Ag<sub>3</sub>Li (space group Fm-3m); PBE (remark: doubtful: the cell and its end members may not have kept one structure); ΔE<sub>mix</sub> vs. Im-3m Li and Im-3m Ag -136.7 meV/atom